Simulation summary

tetragonal ZrNb<sub>2</sub>Mn (#123) (+1.5% uniaxial deformation along [110]) was studied in DFT (r2SCAN), where its theoretical band gap equals 0.0 eV.